crystal	functional	binding energy [meV/Å²]	spacing [Å]	interface dipole [eV]
1L-Bi2Te3/1L-In2Se3-oct	r2SCAN+rVV10	13.52	3.514	-0.166
1L-WS2/1L-MoTe2	r2SCAN+rVV10	17.43	3.658	0.056